the reaction Ir(MeCp)(cod)* → Ir(cod)* + (MeCp)* on Ir(111) precovered with 7.4 O per nm² (1.61 nm² cell, cod: 1,5-cyclooctadiene) was studied in harmonic transition-state theory on rev-vdW-DF2 (remark: this method missed its lab check on clean surfaces' barriers; includes a transfer of charge that depends on the cell, and is probably overstated; DFT didn't follow the whole path; may be too fast, as any rise to the separated fragments isn't counted), where its log10 of the forward rate constant in s⁻¹ at 200 °C equals -2.1, its log10 of the forward rate constant in s⁻¹ at 300 °C equals 0.6 and its log10 of the forward rate constant in s⁻¹ at 400 °C equals 2.4.

Within harmonic transition-state theory on rev-vdW-DF2, *RhCl(PF3)2 → *Rh(PF3)2 + *Cl on CH3*-precovered Rh(211), 7.9 CH3* nm⁻² (lateral cell area: 1.78 nm²) (remark: this method missed its lab check on clean surfaces' barriers; the layer rearranges into a higher form than its reference, and a lower one may exist; a pose with a barely broken bond is lower; an adsorbed state may be short-lived; the barrier may be too high, as the path starts above the reactants' lowest state; the saddle has no imaginary mode on a rigid slab; the search may have missed a lower arrangement of the layer; may be too fast, as any rise to the separated fragments isn't counted) is found to have a log10 of the forward rate constant in s⁻¹ at 200 °C of 6.1, a log10 of the forward rate constant in s⁻¹ at 300 °C of 7.2 and a log10 of the forward rate constant in s⁻¹ at 400 °C of 8.0.

the reaction Ru(dmpd)2* + H* → Ru(dmpd)* + Hdmpd* on Ru(10-11) (Hdmpd: 2,4-dimethyl-1,3-pentadiene, dmpd: 2,4-dimethylpentadienyl) was studied in harmonic transition-state theory on optB88-vdW//rev-vdW-DF2 (remark: the same calculation in rev-vdW-DF2 missed its lab check on barriers; the path may rise further; a lower path, on which other bonds change too, may exist; only an estimate, as no saddle converged), where its lg(k_f/s⁻¹) at 200 °C, site-normalised, unit coverages equals 9.1, its lg(k_f/s⁻¹) at 300 °C, site-normalised, unit coverages equals 9.7, its lg(k_f/s⁻¹) at 400 °C, site-normalised, unit coverages equals 10.1 and its log10(k_rev/s⁻¹) at 300 °C, per site at unit coverages equals -18.0.